With HSE06@PBE, we obtain for an atomically thin sheet of 1T-PtS2 (thickness 1 layer) a CBM depth below vacuum of 4.33 eV.
With DFT-HSE06, we obtain for the (1 0 0) surface of Si5C3Ge2 [C2, no. 5] (15.3 Å slab) a CBM depth below vacuum of 4.09 eV.
Calculations on the (11-20) surface of GaBNSb [P3m1] (3.4 Å film) with vdW-DF-cx yield a CBM depth below vacuum of 3.15 eV.
With revTPSS, we obtain for the (1 0 0) surface of PbBr2 [P4_2/mnm, no. 136] (17.6 Å slab) a CBM depth below vacuum of 3.85 eV.
With DFT-HSE06, we obtain for the (1 0 0) surface of Mg3SSeTe [Imm2, no. 44] (6.4 Å slab) a CBM depth below vacuum of 3.01 eV.
In experiments on SnO2 (P42/mnm), the electron affinity is 4.8 eV. With DFT-PBE, we obtain for the (001) surface of rutile SnO2 [P42/mnm] (4.9 Å film) a CBM depth below vacuum of 5.81 eV.
Experiment gives the (110) surface of InP (F-43m) an electron affinity of 4.38 eV (single crystal, (110) face, photoelectric threshold minus gap). Calculations on the (1 1 0) surface of zinc-blende InP (6.2 Å slab) with DFT-PBEsol yield a CBM depth below vacuum of 4.70 eV.
Calculations on the (11-20) surface of PbCdSSe [R3m] (6.1 Å film) with DFT-PBEsol yield a CBM depth below vacuum of 3.49 eV.
With r²SCAN+D3(BJ), we obtain for a sheet of In6Te2Se3S [Cm] (1 layer) a CBM depth below vacuum of 4.11 eV.
With PBE+D3(BJ), we obtain for an atomically thin sheet of ordered GaSe0.5S0.5 [R3m, no. 160] (thickness of 3 layers) (remark: doubtful) a CBM depth below vacuum of 3.74 eV.
Calculations on the (1 0 0) surface of Al4N3F3 [C2, no. 5] (12.3 Å slab) with DFT-PBE yield a CBM depth below vacuum of 3.20 eV.
Calculations on an atomically thin sheet of ScSbSTe2 with DFT-PBE (remark: doubtful) yield a CBM depth below vacuum of 2.61 eV.
With HSE03, we obtain for an atomically thin sheet of BiSbSe2Te [R3m, no. 160] (thickness 1 layer) (remark: doubtful: the run may have ended in a false, metastable or unconverged electronic or spin state) a CBM depth below vacuum of 4.69 eV.
With rev-vdW-DF2, we obtain for a sheet of PtPdS4 [P2/m] (1 layer) a CBM depth below vacuum of 5.40 eV.
Calculations on a neutral Ge vacancy in a sheet of SnGeS4 (24-atom cell) with LAK yield a CBM depth below vacuum of 5.36 eV.
Calculations on an atomically thin sheet of ordered InTe0.5Se0.5 [R3m, no. 160] (thickness of 2 layers) with r²SCAN+D3(BJ) yield a CBM depth below vacuum of 4.53 eV.
Calculations on the (0 0 1) surface of Zr2MgO5 [Cmcm, no. 63] (5.2 Å slab) with DFT-PBEsol yield a CBM depth below vacuum of 1.98 eV.
With HSE06@PBE, we obtain for the (010) surface of Cd2ZnSSe2 [Cm] (8.4 Å film) a CBM depth below vacuum of 4.04 eV.
Calculations on an atomically thin sheet of ordered HfNCl0.5Br0.5 [R3m, no. 160] (thickness of 2 layers) with r²SCAN+rVV10 (remark: doubtful) yield a CBM depth below vacuum of 4.16 eV.
Calculations on a slab cut parallel to the (11-20) plane of ordered Cd0.5Zn0.5O (around 8 Å in thickness, indices relative to the ordered structure's axes, outermost Cd exchanged for Sn) with DFT-PBEsol yield a CBM depth below vacuum of 4.05 eV.
Calculations on the (11-20) surface of ordered Cd0.5Hg0.5Se0.5Te0.5 [P3m1, no. 156] (9.1 Å slab) with WC yield a CBM depth below vacuum of 4.28 eV.
With PBE+D3, we obtain for an atomically thin sheet of ordered InSe0.5S0.5 [P6_3mc, no. 186] (thickness of 3 layers) (remark: doubtful) a CBM depth below vacuum of 4.54 eV.
Calculations on the (11-20) surface of SnPbSSe [R3m, no. 160] (8.5 Å slab) with DFT-PBE yield a CBM depth below vacuum of 3.48 eV.
With DFT-PBEsol, we obtain for the (100) surface of LiBaGaP2 [I-4m2] (7.9 Å film) a CBM depth below vacuum of 3.73 eV.
When the (110) surface of GaSb (F-43m) is measured, the electron affinity is 4.06 eV (single crystal, (110) face, photoelectric threshold minus gap). With DFT (LDA), we obtain for the (1 1 0) surface of zinc-blende GaSb [F-43m, no. 216] (4.4 Å slab) a CBM depth below vacuum of 4.20 eV.
Experimentally, HfO2 (phase not stated) has an electron affinity of 2.5 eV. Calculations on the (010) surface of HfO2 [P21212] (10.3 Å film) with HSEsol yield a CBM depth below vacuum of 1.60 eV.
With HSE06@PBE, we obtain for the (1 1 0) surface of zircon-type LuPO4 [I4_1/amd, no. 141] (9.6 Å slab) a CBM depth below vacuum of 2.37 eV.
Calculations on a neutral Se-on-S antisite (SeS) in a sheet of GeSSe (supercell of 48 atoms) with DFT-PBE (remark: doubtful) yield a CBM depth below vacuum of 5.90 eV.
Calculations on an atomically thin sheet of 1T-SnSSe (thickness of 4 layers) with r²SCAN+D3(BJ) (remark: doubtful) yield a CBM depth below vacuum of 5.07 eV.
When GaAs (F-43m) is measured, the electron affinity is 4.07 eV (single crystal, (110) face, photoelectric threshold minus gap). Calculations on the (1 1 0) surface of SC16 GaAs (4.9 Å slab) with DFT-r2SCAN (remark: doubtful: the cells may differ in a second way, such as a distortion that only some of them made, so their differences needn't come from the stated change) yield a CBM depth below vacuum of 4.31 eV.
With HSE06@PBE, we obtain for an atomically thin sheet of HgSO4 [Pmn2_1, no. 31] (thickness 1 layer) a CBM depth below vacuum of 4.54 eV.
With PBE0@PBE, we obtain for an atomically thin sheet of ordered In0.5Ga0.5Se [R3m, no. 160] (thickness 1 layer) (remark: doubtful) a CBM depth below vacuum of 3.63 eV.